Computed values

Q: What does DFT-HSE06 give for Li2LaSbO4 in Imma?
A: The volumetric mass density is 5.093 g/cm^3, the average distance from each atom to its closest neighbor is 2.067 angstrom, the unit-cell edge length a is 4.844 angstrom, the lattice parameter b is 4.913 angstrom, the cell length c is 18.55 angstrom and the mean La NN distance is 2.141 angstrom.

Q: What does DFT-r2SCAN give for orthorhombic BaSrBi$_2$O$_5$ in Pnma?
A: The volumetric mass density is 6.474 g/cm^3, the average distance from each atom to its closest neighbor is 2.186 angstrom, the unit-cell edge length a is 14.85 angstrom, the lattice parameter b is 6.299 angstrom, the cell length c is 7.927 angstrom and the average distance from Sr to its 6 nearest neighbors is 2.558 angstrom.

Q: What does HSE06+D3 give for triclinic Al$_3$InSe$_{10}$ in P1?
A: The volumetric mass density is 4.390 g/cm^3, the average distance from each atom to its closest neighbor is 2.396 angstrom, the unit-cell edge length a is 3.902 angstrom, the lattice parameter b is 7.798 angstrom, the cell length c is 12.65 angstrom and the average distance from In to its 4 nearest neighbors is 2.599 angstrom.

Task: estimate the r2SCAN+rVV10 result for Pb4SnGeBr12 in C2/m.
Answer: volumetric mass density 5.395 g/cm^3, average distance from each atom to its closest neighbor 2.974 angstrom, unit-cell edge length a 37.93 angstrom, lattice parameter b 4.303 angstrom, cell length c 7.479 angstrom and interaxial angle β in the conventional cell 93.79 deg

Q: What does DFT-r2SCAN give for cubic NbAg$_3$ in Fm$\bar{3}$m?
A: The volumetric mass density is 10.01 g/cm^3, the average distance from each atom to its closest neighbor is 2.821 angstrom, the unit-cell edge length a is 6.514 angstrom, the average distance from Nb to its 8 nearest neighbors is 2.821 angstrom and the average distance from Ag to its 8 nearest neighbors is 2.821 angstrom.

Q: What does DFT-r2SCAN give for monoclinic Hf$_4$Zr$_2$C$_3$O$_2$ in C2?
A: The volumetric mass density is 10.88 g/cm^3, the average distance from each atom to its closest neighbor is 2.255 angstrom, the unit-cell edge length a is 5.670 angstrom, the lattice parameter b is 9.796 angstrom, the cell length c is 5.634 angstrom and the interaxial angle β in the conventional cell is 109.8 deg.

Task: estimate the DFT-r2SCAN result for orthorhombic Ba$_6$Hf$_3$ZrO$_{14}$ in Amm2.
Answer: volumetric mass density 7.331 g/cm^3, average distance from each atom to its closest neighbor 2.249 angstrom, unit-cell edge length a 5.899 angstrom, lattice parameter b 5.899 angstrom, cell length c 21.80 angstrom and average distance from Hf to its 6 nearest neighbors 2.084 angstrom

Q: What does DFT-r2SCAN give for orthorhombic Ba$_2$Sb$_2$O$_7$ in Cmcm?
A: The volumetric mass density is 6.316 g/cm^3, the average distance from each atom to its closest neighbor is 2.088 angstrom, the unit-cell edge length a is 4.065 angstrom, the lattice parameter b is 27.90 angstrom, the cell length c is 5.843 angstrom and the average distance from Ba to its 6 nearest neighbors is 2.702 angstrom.

Task: estimate the DFT-r2SCAN result for orthorhombic Ir$_8$AgPtCu$_2$ in Imm2.
Answer: volumetric mass density 19.21 g/cm^3, average distance from each atom to its closest neighbor 2.662 angstrom, unit-cell edge length a 8.076 angstrom, lattice parameter b 8.952 angstrom, cell length c 4.705 angstrom and average distance from Ag to its 12 nearest neighbors 2.735 angstrom

Task: estimate the DFT-r2SCAN result for cubic BaSrNiSbO$_6$ in F$\bar{4}$3m.
Answer: volumetric mass density 6.678 g/cm^3, average distance from each atom to its closest neighbor 2.137 angstrom, unit-cell edge length a 7.930 angstrom, average distance from Ba to its 12 nearest neighbors 2.804 angstrom and average distance from Sr to its 12 nearest neighbors 2.804 angstrom

Q: What does r2SCAN+D3(BJ) give for monoclinic Ta$_2$CdBr$_6$ in C2/m?
A: The volumetric mass density is 6.885 g/cm^3, the average distance from each atom to its closest neighbor is 2.699 angstrom, the unit-cell edge length a is 15.13 angstrom, the lattice parameter b is 3.534 angstrom, the cell length c is 9.006 angstrom and the interaxial angle β in the conventional cell is 107.2 deg.

Task: estimate the DFT-r2SCAN result for orthorhombic Ba$_{10}$As$_3$P$_3$ in Amm2.
Answer: volumetric mass density 4.757 g/cm^3, average distance from each atom to its closest neighbor 3.285 angstrom, unit-cell edge length a 7.726 angstrom, lattice parameter b 16.27 angstrom, cell length c 9.388 angstrom and average distance from As to its 7 nearest neighbors 3.395 angstrom

Task: estimate the DFT-r2SCAN result for orthorhombic Zn$_3$Ta$_2$NbF$_{18}$ in Immm.
Answer: volumetric mass density 4.300 g/cm^3, average distance from each atom to its closest neighbor 1.969 angstrom, unit-cell edge length a 5.656 angstrom, lattice parameter b 7.992 angstrom, cell length c 16.96 angstrom and average distance from Nb to its 6 nearest neighbors 2.015 angstrom

Task: estimate the DFT-HSE06 result for rhombohedral Y$_3$BiC$_6$N$_{12}$ in R3.
Answer: volumetric mass density 3.257 g/cm^3, average distance from each atom to its closest neighbor 1.428 angstrom, unit-cell edge length a 6.531 angstrom, cell length c 29.65 angstrom, average distance from Y to its 6 nearest neighbors 2.359 angstrom and average distance from Bi to its 6 nearest neighbors 2.442 angstrom

Task: estimate the DFT-r2SCAN result for cubic Ti$_4$CuNi$_7$Al$_4$ in P$\bar{4}$3m.
Answer: volumetric mass density 6.370 g/cm^3, average distance from each atom to its closest neighbor 2.529 angstrom, unit-cell edge length a 5.865 angstrom, average distance from Cu to its 8 nearest neighbors 2.555 angstrom and average distance from Ni to its 8 nearest neighbors 2.537 angstrom

Q: What does DFT-r2SCAN give for tetragonal ScMnS$_2$ in P4/mmm?
A: The volumetric mass density is 3.876 g/cm^3, the average distance from each atom to its closest neighbor is 2.597 angstrom, the average distance from Sc to its 6 nearest neighbors is 2.599 angstrom and the average distance from Mn to its 6 nearest neighbors is 2.599 angstrom.

Task: estimate the DFT-r2SCAN result for rhombohedral Zr$_5$SeO$_7$ in R3m.
Answer: volumetric mass density 5.820 g/cm^3, average distance from each atom to its closest neighbor 2.192 angstrom, unit-cell edge length a 6.657 angstrom, cell length c 14.43 angstrom, average distance from O to its 3 nearest neighbors 2.174 angstrom and average distance from Se to its 3 nearest neighbors 2.700 angstrom

Task: estimate the DFT-HSE06 result for tetragonal LaLuAl$_2$O$_6$ in P4/mmm.
Answer: volumetric mass density 7.503 g/cm^3, average distance from each atom to its closest neighbor 2.009 angstrom, average distance from La to its 12 nearest neighbors 2.648 angstrom and average distance from Lu to its 12 nearest neighbors 2.608 angstrom

Task: estimate the DFT-r2SCAN result for Zr8C2SO in C2/m.
Answer: volumetric mass density 6.251 g/cm^3, average distance from each atom to its closest neighbor 2.334 angstrom, unit-cell edge length a 10.78 angstrom, lattice parameter b 6.720 angstrom, cell length c 7.904 angstrom and interaxial angle β in the conventional cell 132.0 deg

Q: What does DFT-r2SCAN give for monoclinic NbV$_2$Mo$_3$Si$_2$ in C2?
A: The volumetric mass density is 7.834 g/cm^3, the average distance from each atom to its closest neighbor is 2.480 angstrom, the average distance from V to its 14 nearest neighbors is 2.817 angstrom and the average distance from Nb to its 14 nearest neighbors is 2.821 angstrom.

Task: estimate the DFT-PBEsol result for monoclinic Li$_2$AgAsSe$_3$S in Cm.
Answer: volumetric mass density 4.290 g/cm^3, average distance from each atom to its closest neighbor 2.342 angstrom, unit-cell edge length a 8.093 angstrom, lattice parameter b 8.211 angstrom, cell length c 6.688 angstrom and interaxial angle β in the conventional cell 125.8 deg

Q: What does DFT-PBEsol give for monoclinic Y$_3$ScAl$_2$In$_2$N$_8$ in P2/m?
A: The volumetric mass density is 6.082 g/cm^3, the average distance from each atom to its closest neighbor is 2.234 angstrom, the unit-cell edge length a is 5.505 angstrom, the lattice parameter b is 3.287 angstrom, the cell length c is 10.80 angstrom and the interaxial angle β in the conventional cell is 98.91 deg.

Task: estimate the DFT-r2SCAN result for tetragonal SrCaCu$_2$O$_4$ in I4/mmm.
Answer: volumetric mass density 5.286 g/cm^3, average distance from each atom to its closest neighbor 2.095 angstrom, unit-cell edge length a 5.492 angstrom, cell length c 6.642 angstrom, average distance from Sr to its 8 nearest neighbors 2.555 angstrom and average distance from Ca to its 8 nearest neighbors 2.555 angstrom

Task: estimate the DFT-PBEsol result for orthorhombic MgPt$_4$Ni$_2$Pd$_2$ in Imm2.
Answer: volumetric mass density 14.99 g/cm^3, average distance from each atom to its closest neighbor 2.648 angstrom, unit-cell edge length a 3.782 angstrom, lattice parameter b 8.167 angstrom, cell length c 8.139 angstrom and average distance from Pd to its 12 nearest neighbors 2.701 angstrom

Q: What does DFT-HSE06 give for orthorhombic Sr$_8$S$_2$TeSe$_5$ in Immm?
A: The volumetric mass density is 4.341 g/cm^3, the average distance from each atom to its closest neighbor is 3.093 angstrom, the unit-cell edge length a is 8.858 angstrom, the lattice parameter b is 8.869 angstrom, the cell length c is 12.54 angstrom and the average distance from Se to its 6 nearest neighbors is 3.142 angstrom.

Q: What does DFT-r2SCAN give for In3GaAl2N4P2 in C2?
A: The volumetric mass density is 5.067 g/cm^3, the average distance from each atom to its closest neighbor is 2.093 angstrom, the unit-cell edge length a is 5.056 angstrom, the lattice parameter b is 15.03 angstrom, the cell length c is 5.056 angstrom and the interaxial angle β in the conventional cell is 91.31 deg.

Task: estimate the DFT-r2SCAN result for orthorhombic V$_3$Ag$_4$ in Fmmm (remark: doubtful: the cells may differ in a second way, such as a distortion that only some of them made, so their differences needn't come from the stated change).
Answer: volumetric mass density 8.861 g/cm^3, average distance from each atom to its closest neighbor 2.611 angstrom and average distance from V to its 14 nearest neighbors 2.854 angstrom

Task: estimate the DFT-r2SCAN result for rhombohedral Ba$_4$HfSn$_3$O$_{12}$ in R$\bar{3}$m.
Answer: volumetric mass density 6.978 g/cm^3, average distance from each atom to its closest neighbor 2.210 angstrom, unit-cell edge length a 5.935 angstrom, cell length c 29.87 angstrom and average distance from Sn to its 6 nearest neighbors 2.080 angstrom

Q: What does DFT-PBEsol give for Cu4TlIn3Te8 in C2?
A: The volumetric mass density is 6.335 g/cm^3, the average distance from each atom to its closest neighbor is 2.620 angstrom, the unit-cell edge length a is 8.767 angstrom, the lattice parameter b is 12.44 angstrom, the cell length c is 8.771 angstrom and the interaxial angle β in the conventional cell is 90.01 deg.

Task: estimate the DFT-HSE06 result for monoclinic MgAs$_4$ in P2$_1$/c.
Answer: volumetric mass density 4.624 g/cm^3, average distance from each atom to its closest neighbor 2.474 angstrom, unit-cell edge length a 5.368 angstrom, lattice parameter b 5.455 angstrom, cell length c 8.032 angstrom and interaxial angle β in the conventional cell 98.37 deg
Experimentally, MgAs4 (P41212) has a density of 4.62 g/cm³.

Task: estimate the DFT-HSE06 result for monoclinic Ag$_2$ZnSnO$_4$ in Pc.
Answer: volumetric mass density 6.277 g/cm^3, average distance from each atom to its closest neighbor 2.053 angstrom, unit-cell edge length a 5.691 angstrom, lattice parameter b 5.880 angstrom, cell length c 9.285 angstrom and interaxial angle β in the conventional cell 127.8 deg

Q: What does DFT-r2SCAN give for monoclinic In$_7$GaAl$_2$P$_8$Sb$_2$ in Pm?
A: The volumetric mass density is 4.575 g/cm^3, the average distance from each atom to its closest neighbor is 2.503 angstrom, the unit-cell edge length a is 7.187 angstrom, the lattice parameter b is 4.181 angstrom, the cell length c is 17.30 angstrom and the interaxial angle β in the conventional cell is 97.80 deg.